{"formula": "Zr/Cu(111) surface alloy with 0.25 ML Zr in the top layer", "xc": "RPBE", "remark": "the added element's arrangement is assumed", "work function [eV]": 3.42}
{"formula": "Ru", "sg": "P63/mmc", "case": "(40-43) surface, unreconstructed, terrace ending in a close pair of planes, vicinal to (10-11), lowest-energy edge termination in PBEsol, whose least coordinated atom is Ru with 8 neighbours", "xc": "PBEsol", "remark": "not checked against measurements", "work function [eV]": 5.01, "expt.": "Ru (hcp, P63/mmc): work function = 4.8 eV (polycrystal)"}